compound, symmetry, case, method, remark, surface energy γ [J/m^2]
SnInCa, #194, (0001) surface plane, DFT (PBEsol), -, 0.64
ThCr2Si2-type Ir2LaSi2, -, (1 0 3) surface plane, DFT (r2SCAN), -, 1.56
GaZn3Mo2, #194, (11-21) surface plane, DFT (r2SCAN), -, 1.82
(C2H6)(CH4)(HCl)2(PCl2F), P-1, (101) surface, r²SCAN+rVV10, -, 0.08
Cu2HfSe3, C2/m, (10-1) surface, DFT (r2SCAN), -, 0.32
AlCu3GeS5, #9, (1 1 1) surface plane, DFT (r2SCAN), may be polar, 0.58
ZnBe2Te3, Imm2, (010) surface, DFT (r2SCAN), -, 0.37
copper aluminium disulphide, #112, (1 1 0) surface plane, DFT (r2SCAN), -, 0.63